Computed values

| Formula | Space group | Case | Method | Remark | Result |
|---|---|---|---|---|---|
| cubic OsAl | Pm-3m | Ti diffusion via vacancies, substitutional on the Al site, paired with V_Al | r²SCAN | this method missed its lab check | activation energy of diffusion at a fixed vacancy concentration 4.60 eV |
| non-crystalline In–Ga–Zn oxide with [In]:[Ga]:[Zn] = 10:1:1 | - | O atom (bonded to 3 In and 1 Ga; 2.79 Å from the defect) at an O vacancy (charge +2; the missing O was bonded to 4 In; nearest metals In at 2.0 Å, In at 2.2 Å, In at 2.3 Å, In at 2.3 Å and Ga at 3.4 Å) | HSE06 on r2SCAN geometries | such values missed their lab check; a learned potential made the glass | quadrupole coupling C_Q of ¹⁷O -0.97 MHz |
| monoclinic HfO2 | P21/c | N on O's site next to a vacancy of O, on the O site with 3 Hf neighbours at a mean 2.08 Å and the O site with 3 Hf neighbours at a mean 2.08 Å, net spin 1 μB at charge +2 and 0 μB at charge +1, in a metastable form at charge +1 | DD-r2SCAN | one charge is never the lowest (negative U) | mass-weighted displacement ΔQ between the charge states (+2/+1) 3.14 amu^½ Å; largest displacement of an atom between the charge states (+2/+1) 0.14 Å |
| amorphous Zn2SiO4 | - | reaction Zn-O + HF → Zn-F + H-O of one molecule with one Zn-O bond, at one 2.03 Å bond picked for a low product, with the attacked Zn bonded to 4 O, and the leaving O to 1 Si and 2 Zn at angles of 91° and 139° to the bond | PBE0-D3(BJ) on r2SCAN+rVV10 geometries | the same calculation in r2SCAN+rVV10 missed its lab check on reaction energies; a learned potential made the glass; other bonds change too; the search is unsure in glasses with a metal; the molecule splits at another bond first; the attacked bond doesn't fully break | reaction energy (from the free gas and the empty glass, negative if favourable) -1.60 eV |
| (101)-oriented alpha-cristobalite SiO2 with 4.9 Q3 Si-OH surface sites per nm² | - | band of the symmetric Hf-O stretch of O bonded to C and Hf (mixed with the O-C stretch of CH3 bonded to O; one mode per cell) at the reacting site after the step O-Hf(OMe)3* + H2O → O-Hf(OH)(OMe)2* + MeOH (earlier: Hf(OMe)4 monomer binds at O-H and loses OMe as MeOH), lateral cell size 1.6 nm² | r2SCAN+rVV10 | not checked against measurements; the product may have lower forms; less sure, as it couples to atoms that were held | infrared intensity (per cell, field normal to the surface) 15 km/mol |
| adsorbate-free ZrN(100) | - | ordered monolayer of the thiol C4H10S (R-SH → RS* + ½ H2, R = butyl), areal density 3.18 nm⁻², 1-molecule supercell | optB88-vdW on rev-vdW-DF2 geometries | not checked against measurements | reaction energy per molecule (from the uncoated surface and the gas, negative if favourable) -2.37 eV |
| sinoite (Si2N2O) | - | O_N-C_N complex, charge +1, spin 1/2, about C1 symmetry, nucleus: N with 3 Si at 1.69 to 1.74 Å, 2.82 Å from the atom with the most spin | r2SCAN on HSE06 geometries | in a test radical the isotropic part was over 25% off the all-electron value | isotropic ¹⁴N hyperfine coupling a 8.47 MHz; axial ¹⁴N hyperfine coupling b (A∥ = a + 2b) 2.01 MHz |
| (10-10)-oriented β-Si3N4 with 4.5 NH2 and 4.5 NH surface species per nm² | - | band of the Si-N stretch of NH2 bonded to Hf and Si (mixed with the wag of NH2 bonded to Si; 2 modes per cell) at the reacting site after the step N-H* + Hf(NMe2)4 → N-Hf(NMe2)3* + HNMe2, lateral cell size 1.3 nm² | rev-vdW-DF2 | not checked against measurements; the product may have lower forms | infrared intensity (per cell, field normal to the surface) 44 km/mol |